Calculated properties

4H-silicon carbide (space group P6₃mc, #186), at 10 GPa
functional: DFT (PBEsol)
lowest zone-center optical phonon frequency (negative if imaginary): 187.9 cm^-1
average lattice thermal conductivity at room temperature: 551.7 W m⁻¹ K⁻¹
300 K lattice thermal conductivity (LTC) transverse to the c axis: 588.3 W m⁻¹ K⁻¹
lattice thermal conductivity in the c direction at room temperature: 478.5 W m⁻¹ K⁻¹
κl,avg (300 K, no isotope scattering): 635.1 W m⁻¹ K⁻¹
observed: SiC (4H, P63mc) at ambient pressure: thermal conductivity 4.9 W/(cm K) (298 K, high purity), thermal conductivity 471 W/(m K) (single crystal, in the basal plane, 300 K, semi-insulating), thermal conductivity 345 W/(m K) (single crystal, along c, 300 K, semi-insulating)

SnRhIrMn (space group Pmmm, #47)
functional: DFT (PBEsol)
remark: not the ground state
lowest zone-center optical phonon frequency (negative if imaginary): 111.7 cm^-1

InMn₂AgTe₄ (space group I4̄2m, #121), under biaxial strain of +0.75% in the (001) plane
functional: MACE-MPA-0+D3(BJ) (machine-learned potential)
lowest zone-center optical phonon frequency (negative if imaginary): 34.76 cm^-1

Pb₂Ba (space group P3̄m1, #164)
functional: HISS
lowest zone-center optical phonon frequency (negative if imaginary): 76.48 cm^-1

Ni₃V₂ (space group I4/mmm, #139)
functional: BEEF-vdW
lowest zone-center optical phonon frequency (negative if imaginary): 121.1 cm^-1

LaGaSe2 (space group P21), at 4 GPa
functional: PET-OMAD-S (machine-learned potential)
lowest zone-center optical phonon frequency (negative if imaginary): 34.26 cm^-1

YNbO4 (space group P21/c)
functional: SevenNet-0 (machine-learned potential)
lowest zone-center optical phonon frequency (negative if imaginary): -153.0 cm^-1

Mn₂SrBa₂O₈ (space group R3̄m, #166), under biaxial strain of +0.75% in the (0001) plane
functional: DFT (PBEsol)
lowest zone-center optical phonon frequency (negative if imaginary): -59.36 cm^-1